Calculated properties

DFT (r2SCAN) gives CuNaSe (space group Cmcm) (remark: without LO-TO splitting) a highest Γ-point phonon frequency of 311 1/cm.

DFT (PBEsol) gives LaK2RbCl6 (space group R3) (remark: without LO-TO splitting) a highest Γ-point phonon frequency of 243 1/cm.

DFT (r2SCAN) gives Al2CS (space group P-4m2) (remark: without LO-TO splitting) a highest Γ-point phonon frequency of 720 1/cm.

BEEF-vdW predicts that chalcopyrite TlAgSe2 (space group I-42d) (-2.25% isotropic strain within the (100) plane) (remark: without LO-TO splitting) has a highest Γ-point phonon frequency of 160 1/cm.

PBEsol+D3 gives antiperovskite SnSr3O (uniaxially strained by -1.6% along [001]) (remark: without LO-TO splitting) a highest Γ-point phonon frequency of 308 1/cm.

DFT (r2SCAN) gives GaIn3N2As2 (space group Cm) (-0.5% isotropic strain within the (010) plane) (remark: without LO-TO splitting) a highest Γ-point phonon frequency of 547 1/cm.

DFT (PBEsol) gives Li2HgBr4 (space group I-42m) (at 1.5 GPa) (remark: without LO-TO splitting) a highest Γ-point phonon frequency of 354 1/cm.

WC gives L12 Ni3Pt (remark: without LO-TO splitting) a highest Γ-point phonon frequency of 300 1/cm.